GGA-PBEsol run on delafossite copper scandium oxide (R-3m) (remark: without LO-TO splitting) finished: highest phonon wavenumber at q = 0 (without LO–TO splitting) = 693 1/cm
revPBE run on fcc copper, at 6 GPa finished: density of electronic states g(E) within roughly 0.2 eV on either side of the Fermi level = 0.281 states/eV per atom, Fermi-surface average of vF = 11.43 10⁵ m/s
GGA-PBE run on B1 rubidium bromide finished: bulk modulus B0 = 12 GPa [expt.: bulk modulus = 13 GPa (NaCl structure, 298 K, adiabatic)]
PBEsol+SOC run on TiVB2 (P4/mmm), on the lattice of TiVC2 finished: calculated VBM–CBM gap = 0.00 eV